We ran GGA-PBEsol on the band of the bend of OH bonded to Si (one mode per cell) at the reacting site after the step O-H* + SiMe3(NMe2) → O-SiMe3* + HNMe2 on β-Si3N4(0001) with 6.0 OH and 6.0 NH per nm² (1.5 nm² cell) (remark: not checked against measurements; the product may have lower forms; rough, from few k-points) and found that its in-plane IR intensity per cell (x + y) is 36 km/mol.
We ran GGA-PBEsol on the band of the symmetric Mo-O stretch of O bonded to Mo (one mode per cell) at the reacting site after the step Si-H* + MoO2Cl2 → Si-MoO2Cl* + HCl on Si(110), with one H on each top Si atom (1.3 nm² cell) (remark: not checked against measurements; another conformer than in r2SCAN+rVV10; a dipole slope is far from the other methods'; the product may have lower forms) and found that its IR intensity per cell from the dynamic dipole normal to the surface is 14 km/mol.
We ran GGA-PBEsol on the band of the bend of OH bonded to Si (mixed with the Si-O stretch of OH bonded to Si; motion of the slab's own bonds; one mode per cell) at the reacting site before the step O-H* + Ir(EtCp)(cod) → O-Ir(cod)* + EtCpH (cod = 1,5-cyclooctadiene) on α-cristobalite SiO2(101) with 4.9 single silanols per nm² (1.6 nm² cell) (remark: not checked against measurements) and found that its IR intensity per cell from the dynamic dipole normal to the surface is 11 km/mol.
When the band of the rock of CH3 bonded to Al (mixed with the bend of OH bonded to two Al; antisymmetric Al-C stretch of CH3 bonded to Al; the 3rd highest in wavenumber of 3 such; 7 modes per cell) at the reacting site after the step O-SiMe3* + Al2Me6 → O-Al2Me5* + SiMe4 (earlier: SiMe3(NMe2) binds at O-H and loses NMe2 as HNMe2) on α-Al2O3(0001) (hydroxylated, bridging OH: 15.3 nm⁻²) (supercell cross-section 1.4 nm²) is calculated with rev-vdW-DF2 (remark: not checked against measurements; the product may have lower forms; less sure, as it couples to atoms that were held), the IR intensity per cell from the dynamic dipole normal to the surface is 8.5 km/mol.
When the band of the Si-H stretch of SiH3 bonded to O (the 2nd highest in wavenumber of 3 such; one mode per cell) at the reacting site after the step O-H* + SiH3(NiPr2) → O-SiH3* + HNiPr2 on amorphous InGaZnO4 surface carrying 6.9 × 10¹⁴ OH/cm² (supercell cross-section 1.2 nm²) is calculated with r2SCAN+rVV10 (remark: not checked against measurements; one small patch, and a learned potential made the glass; the product may have lower forms), the IR intensity per cell from the dynamic dipole normal to the surface is 32 km/mol.
When the band of the wag of SiH2 bonded to Ge and Si (mixed with the twist of SiH2 bonded to Ge and Si; rock of SiH3 bonded to Si; one mode per cell) at the reacting site after the step Si2H6(g) → Si2H5* + H* (at neighbouring atoms of two dimers in one row (bare Ge and bare Ge)) on clean Ge(001)-(2×1) surface (supercell cross-section 2.6 nm²) is calculated with r2SCAN+rVV10 (remark: not checked against measurements; the product may have lower forms), the IR intensity per cell from the dynamic dipole normal to the surface is 17 km/mol.
When the band of the O-H stretch of hydrogen-bonded OH bonded to two Hf (the higher in wavenumber of 2 such; one mode per cell) at the reacting site after the step O-H* + Si2Cl6 → O-Si(SiCl3)Cl2* + HCl (SiCl3 = trichlorosilyl) on OH-covered monoclinic HfO2(-111) (2.3 terminal OH nm⁻², 2.3 bridging OH nm⁻²) (supercell cross-section 1.3 nm²) is calculated with rev-vdW-DF2 (remark: not checked against measurements; the product may have lower forms), the IR intensity per cell from the dynamic dipole normal to the surface is 54 km/mol.